First-principles data

Crystal & Space group & System & Method & Minimum W–P interatomic distance in charge state +3 [angstrom] & Minimum W–Al interatomic distance in charge state +2 [angstrom] & Minimum W–Al interatomic distance in charge state +1 [angstrom] & Minimum W–Al interatomic distance in charge state 0 [angstrom] \\
\hline
Al3 In1 P4 & P$\bar{4}$3m, #215 & W$_{i}$, ordered alloy & DD-RSH-CAM & 2.63 & 2.56 & 2.55 & 2.53 \\